DFT results

dinickel boride (Ni2B) (space group Pnma); r2SCAN; ε″ (interband, 0.5 eV) 95; ε″ (interband, 0.75 eV) 52; ε″ (interband, 1 eV) 31; ε″ (interband, 1.25 eV) 24; ε″ (interband, 1.5 eV) 22; ε″ (interband, 2 eV) 24
Sn2AsSe (space group I41/amd); r2SCAN+rVV10; ε″ (interband, 0.5 eV) 32; ε″ (interband, 0.75 eV) 21; ε″ (interband, 1 eV) 18; ε″ (interband, 1.25 eV) 11; ε″ (interband, 1.5 eV) 17; ε″ (interband, 2 eV) 39
V2FeRh (space group P4/mmm); r2SCAN; ε″ (interband, 0.5 eV) 79; ε″ (interband, 0.75 eV) 48; ε″ (interband, 1 eV) 43; ε″ (interband, 1.25 eV) 36; ε″ (interband, 1.5 eV) 32; ε″ (interband, 2 eV) 24
PdIrSe4 (space group P2/m); r2SCAN+rVV10; ε″ (interband, 0.5 eV) 30; ε″ (interband, 0.75 eV) 37; ε″ (interband, 1 eV) 40; ε″ (interband, 1.25 eV) 27; ε″ (interband, 1.5 eV) 22; ε″ (interband, 2 eV) 22
MgZr4Au5 (space group P4/mmm); r2SCAN; ε″ (interband, 3 eV) 8.0; ε″ (interband, 5 eV) 8.0
SrPd3AgIn (space group P-6m2); r2SCAN; ε″ (interband, 3 eV) 7.4; ε″ (interband, 5 eV) 4.0
Ni2IrSn (space group P4/mmm); r2SCAN; ε″ (interband, 3 eV) 11; ε″ (interband, 5 eV) 7.8
Y2Pt4CuSb3 (space group P-4m2); r2SCAN; ε″ (interband, 0.5 eV) 63; ε″ (interband, 0.75 eV) 46; ε″ (interband, 1 eV) 22; ε″ (interband, 1.25 eV) 18; ε″ (interband, 1.5 eV) 17; ε″ (interband, 2 eV) 12
V4Cr3Ir (space group P4/mmm); r2SCAN; ε″ (interband, 0.5 eV) 63; ε″ (interband, 0.75 eV) 38; ε″ (interband, 1 eV) 32; ε″ (interband, 1.25 eV) 25; ε″ (interband, 1.5 eV) 28; ε″ (interband, 2 eV) 32
Sc4IrGa3 (space group P4/mmm); r2SCAN; ε″ (interband, 0.5 eV) 26; ε″ (interband, 0.75 eV) 24; ε″ (interband, 1 eV) 23; ε″ (interband, 1.25 eV) 35; ε″ (interband, 1.5 eV) 39; ε″ (interband, 2 eV) 24
Hf6Ru5Ir (space group Immm); r2SCAN; ε″ (interband, 0.5 eV) 47; ε″ (interband, 0.75 eV) 35; ε″ (interband, 1 eV) 25; ε″ (interband, 1.25 eV) 21; ε″ (interband, 1.5 eV) 19; ε″ (interband, 2 eV) 20
Y2Al2Ge (space group Cmcm); r2SCAN; ε″ (interband, 3 eV) 15; ε″ (interband, 5 eV) 9.6
LaY2Mg3Ir2Pd (space group Amm2); r2SCAN; ε″ (interband, 3 eV) 13; ε″ (interband, 5 eV) 5.8
V4AlSnC2 (space group P-6m2); r2SCAN; ε″ (interband, 3 eV) 14; ε″ (interband, 5 eV) 14
CaPtGaAl2 (space group I4mm); r2SCAN; ε″ (interband, 0.5 eV) 22; ε″ (interband, 0.75 eV) 25; ε″ (interband, 1 eV) 25; ε″ (interband, 1.25 eV) 29; ε″ (interband, 1.5 eV) 24; ε″ (interband, 2 eV) 20
RuAl4 (space group Cm); r2SCAN; ε″ (interband, 0.5 eV) 54; ε″ (interband, 0.75 eV) 39; ε″ (interband, 1 eV) 30; ε″ (interband, 1.25 eV) 27; ε″ (interband, 1.5 eV) 21; ε″ (interband, 2 eV) 20
Mg2ZnGa9 (space group P4/mmm); r2SCAN; ε″ (interband, 3 eV) 6.7; ε″ (interband, 5 eV) 1.5
Pd3Cu2B (space group Cmmm); r2SCAN; ε″ (interband, 3 eV) 9.1; ε″ (interband, 5 eV) 5.2
Y3Al (space group P63/mmc); r2SCAN; ε″ (interband, 0.5 eV) 52; ε″ (interband, 0.75 eV) 26; ε″ (interband, 1 eV) 26; ε″ (interband, 1.25 eV) 29; ε″ (interband, 1.5 eV) 25; ε″ (interband, 2 eV) 16
Zr2Pd3 (space group Cmcm); r2SCAN; ε″ (interband, 0.5 eV) 56; ε″ (interband, 0.75 eV) 50; ε″ (interband, 1 eV) 33; ε″ (interband, 1.25 eV) 20; ε″ (interband, 1.5 eV) 13; ε″ (interband, 2 eV) 9.8
La3Ir3Ga8 (space group Immm); r2SCAN; ε″ (interband, 3 eV) 18; ε″ (interband, 5 eV) 11
BaCuN (space group P42/mmc); r2SCAN; ε″ (interband, 3 eV) 4.7; ε″ (interband, 5 eV) 5.2
TaAlB4 (space group P6/mmm); r2SCAN; ε″ (interband, 0.5 eV) 14; ε″ (interband, 0.75 eV) 17; ε″ (interband, 1 eV) 23; ε″ (interband, 1.25 eV) 26; ε″ (interband, 1.5 eV) 23; ε″ (interband, 2 eV) 22
Co3Ir2 (space group C2/m); r2SCAN; ε″ (interband, 0.5 eV) 120; ε″ (interband, 0.75 eV) 59; ε″ (interband, 1 eV) 44; ε″ (interband, 1.25 eV) 40; ε″ (interband, 1.5 eV) 35; ε″ (interband, 2 eV) 32
Pd6BiSe (space group R-3m); r2SCAN; ε″ (interband, 3 eV) 15; ε″ (interband, 5 eV) 6.0
SrMg2Al2 (space group I4/mmm); r2SCAN; ε″ (interband, 0.5 eV) 26; ε″ (interband, 0.75 eV) 17; ε″ (interband, 1 eV) 16; ε″ (interband, 1.25 eV) 17; ε″ (interband, 1.5 eV) 26; ε″ (interband, 2 eV) 17
Ba2TiIrO6 (space group Fm-3m); r2SCAN; ε″ (interband, 0.5 eV) 1.0; ε″ (interband, 0.75 eV) 0.22; ε″ (interband, 1 eV) 0.07; ε″ (interband, 1.25 eV) 0.02; ε″ (interband, 1.5 eV) 0.01; ε″ (interband, 2 eV) 0.18
SrNiBi2 (space group P4/nmm); r2SCAN+rVV10; ε″ (interband, 3 eV) 4.5; ε″ (interband, 5 eV) 8.6
NdOsSi3 (space group I4mm); r2SCAN; ε″ (interband, 0.5 eV) 9.0; ε″ (interband, 0.75 eV) 13; ε″ (interband, 1 eV) 31; ε″ (interband, 1.25 eV) 30; ε″ (interband, 1.5 eV) 25; ε″ (interband, 2 eV) 24
BaMg3In2 (space group C2/m); r2SCAN; ε″ (interband, 0.5 eV) 53; ε″ (interband, 0.75 eV) 31; ε″ (interband, 1 eV) 29; ε″ (interband, 1.25 eV) 24; ε″ (interband, 1.5 eV) 25; ε″ (interband, 2 eV) 21
LaNiRhGe2 (space group I-4m2); r2SCAN; ε″ (interband, 3 eV) 9.8; ε″ (interband, 5 eV) 10
Th7Rh3 (space group P63mc); r2SCAN; ε″ (interband, 0.5 eV) 163; ε″ (interband, 0.75 eV) 107; ε″ (interband, 1 eV) 75; ε″ (interband, 1.25 eV) 52; ε″ (interband, 1.5 eV) 39; ε″ (interband, 2 eV) 23